At the PBEsol level, a (101) film of Nb8Ru (about 9 Å thick ({310} on the underlying cubic axes), with Hf for the outermost Nb) shows a calculated band gap of 0.0 eV.
At the HSE06 level, Pd2Al(001) (Pnma, No. 62) (film thickness 3.9 Å) shows a calculated band gap of 0.0 eV.
According to AM05, a (001) slab of In6GaBi2 (with a thickness of about 8 Å, orientation given in the ordered crystal's own axes) has a calculated band gap of 0.0 eV.
At the HSEsol level, a (100) film of NiHfAs2 (about 10 Å thick (on the ordered crystal's own axes)) shows a calculated band gap of 0.0 eV.
In the lab, bulk Nb3Rh (A15, Pm-3n) shows a band gap of 0 eV (a metal, no gap). According to HSE06, Nb3Rh(110) (Fm-3m, No. 225) (film thickness 9.0 Å) has a calculated band gap of 0.0 eV.
According to HSE06, BaLaPd2P2(11-20) (P-3m1, No. 164) (film thickness 8.4 Å) has a calculated band gap of 0.0 eV.
According to HSEsol, HfTaS2Se2 (Cm, No. 8) has a calculated band gap of 0.0 eV.
According to HSE06+D3(BJ), ordered SiTe0.25S1.75 (P1, No. 1) has a calculated band gap of 3.0 eV.
According to PBE0, ordered Zr0.5Ti0.5S2 (P-1, No. 2) has a calculated band gap of 1.8 eV.
According to HSE06, CeSn (P63/mmc) has a calculated band gap of 0.0 eV.
According to r2SCAN, Ti2PtAgAl2(11-20) (P-6m2, No. 187) (film thickness 6.6 Å) has a calculated band gap of 0.0 eV.
According to r2SCAN, Ba5Bi2O2 (C2/m, No. 12) has a calculated band gap of 1.2 eV.